Calculated properties

- trigonal In$_{2}$Zn$_{2}$MgSr [P-3m1, No. 164]: WC formation energy -0.26 eV per atom
- Pb3Hg2Zn3S8 [P3m1]: BEEF-vdW (remark: doubtful: it includes the strain energy of another functional's geometry) formation energy -0.44 eV per atom
- cubic RuLaK$_{2}$O$_{6}$ [Fm-3m, No. 225]: DFT (r2SCAN) formation energy -1.92 eV per atom
- K2SrPbSn2O7 [P3]: DFT (LDA) formation energy -1.83 eV per atom
- rhombohedral Ga$_{7}$P$_{6}$Sb [R3m, No. 160]: mBEEF (remark: doubtful: it includes the strain energy of another functional's geometry) formation energy -0.38 eV per atom
- rhombohedral Ga$_{2}$CaGeO$_{6}$ [R-3, No. 148]: SCAN (remark: doubtful: it includes the strain energy of another functional's geometry) formation energy -2.30 eV per atom
- rhombohedral Ba$_{4}$Se$_{3}$ [R-3m, No. 166]: DFT-PBEsol formation energy -1.74 eV per atom
- tetragonal ScYOS$_{2}$ [P4/nmm, No. 129]: MS0 formation energy -2.69 eV per atom
- rhombohedral LaLuAsBi [R3m, No. 160]: MACE-MPA-0 (machine-learned potential) formation energy -1.18 eV per atom
- orthorhombic ordered Sc$_{0.25}$Ga$_{0.5}$In$_{0.25}$N [Pmm2, No. 25]: PET-OMat-S (machine-learned potential) formation energy -0.60 eV per atom
- trigonal Ni$_{2}$Ir$_{5}$Si$_{2}$Ge$_{2}$ [P3m1, No. 156]: DFT-PBEsol formation energy -0.27 eV per atom
- monoclinic LaAg$_{2}$SbTe$_{3}$S [Pm, No. 6]: rVV10 formation energy -0.60 eV per atom
- orthorhombic Bi$_{2}$ZnO$_{6}$ [Pnnm, No. 58]: SCAN (remark: doubtful: it includes the strain energy of another functional's geometry) formation energy -0.95 eV per atom
- CsCuBr3 [I4/mmm]: MACE-MPA-0 (machine-learned potential) formation energy -1.09 eV per atom
- rhombohedral Zn$_{4}$AgLi$_{3}$Pd$_{4}$Ba$_{4}$ [R3m, No. 160]: DFT (r2SCAN) formation energy -0.42 eV per atom
- rhombohedral Rh$_{3}$PO$_{7}$ [R3m, No. 160]: TM (remark: doubtful: it includes the strain energy of another functional's geometry) formation energy -0.87 eV per atom